Calculated properties

We ran PBE on a Sb atom occupying a Si lattice site (site 2 of 4) in monoclinic Zr4RuPt3Si4 [Pm] (site fraction 1/8) and found that its lattice parameter along the a axis is 6.677 Å, its lattice parameter b is 3.968 Å, its c lattice constant is 7.646 Å, its average nearest-neighbor distance at the 9-coordinate dopant site is 2.809 Å and its relative change in volume per atom is 2.626 %.
When a two-dimensional crystal of PtSSe is calculated with PBEsol, the lattice parameter along the a axis is 3.615 Å and the distance between the outermost atomic planes is 2.526 Å.
We ran PBE on monoclinic ordered GaP0.5As0.5 [C2] and found that its lattice parameter along the a axis is 5.622 Å, its lattice parameter b is 16.86 Å and its c lattice constant is 5.624 Å.
We ran PBEsol on a La atom occupying a Sr lattice site in cubic BaSrSbVO6 [F-43m] (site fraction 1/4) and found that its lattice parameter along the a axis is 8.020 Å, its average nearest-neighbor distance at the 12-coordinate dopant site is 2.755 Å and its relative change in volume per atom is 0.753 %.